r²SCAN molecular dynamics predicts that the recoil ejection of HfF2 from the surface of reconstructed clean monoclinic HfO2(001) after O → 2 F replacement at a density of 2.8 per nm² (kick along the outward normal to the group HfF2 as a whole with ligands that it shared with its neighbours, which has 4 Hf-O and 2 F-Hf bonds to the surface and whose Hf lies 1.21 Å below the highest atom, 1.06 nm² cell at 0 K, one trajectory after a recoil of 21.6 eV, the departing fragment being the kicked atoms with any ligands that hung on them, less any that have broken away) has a peak force opposing the fragment's departure of 6.73 eV/Å and a rise of the departing fragment at the maximum attractive force of 0.92 Å.

r²SCAN molecular dynamics gives the recoil ejection of Zr from the surface of reconstructed clean m-ZrO2(001) surface (kick along the outward normal to the Zr atom, which has 5 Zr-O bonds to the surface and lies 0.92 Å below the highest atom, 1.07 nm² cell at 0 K, one trajectory after a recoil of 12.57 eV, the departing fragment being the kicked atoms with any ligands that hung on them, less any that have broken away) (remark: may be off, as the trajectory didn't conserve energy well) a peak force opposing the fragment's departure of 5.11 eV/Å and a rise of the departing fragment at the maximum attractive force of 0.60 Å.